DFT results

MgNi2AgGe2 (space group Pmn21), +1.12% shear strain between [100] and [010] by GGA-PBE → electronic density of states near the Fermi level (within about 0.4 eV) 0.407 states/eV per atom, E(ε) − E(0) 0.089 meV/atom, σ_shear 0.140 GPa
WMoN₂ (space group P6̄m2, no. 187), P6̄m2 ordering, 25% unlike pairs by GGA-PBE → electronic density of states near the Fermi level (within about 0.4 eV) 0.574 states/eV per atom
NiAs-type manganese monotelluride, in the ferromagnetic phase by GGA-PBEsol → electronic density of states near the Fermi level (within about 0.4 eV) 0.996 states/eV per atom, electron spin polarization in an energy window around EF -39.62 %, maximum site-projected spin moment 3.253 μ_B; vs expt.: MnTe (NiAs type, P63/mmc): ordered moment = 5 μB (for Mn)
In6GaSb7 (space group R3m) by GGA-PBEsol (remark: doubtful) → electronic density of states near the Fermi level (within about 0.4 eV) 0.048 states/eV per atom
PbSi₇C₄ (space group P3m1, no. 156) by r2SCAN meta-GGA → electronic density of states near the Fermi level (within about 0.4 eV) 0.158 states/eV per atom
Ti₁₂In₂TlSn (space group P6̄m2, no. 187) by PW91 → electronic density of states near the Fermi level (within about 0.4 eV) 1.209 states/eV per atom
Al₄GaP₇N₁₂ (space group P3m1, no. 156) by vdW-DF-cx → electronic density of states near the Fermi level (within about 0.4 eV) 0.169 states/eV per atom
AlB5As6 (space group Amm2) by revPBE → electronic density of states near the Fermi level (within about 0.4 eV) 0.058 states/eV per atom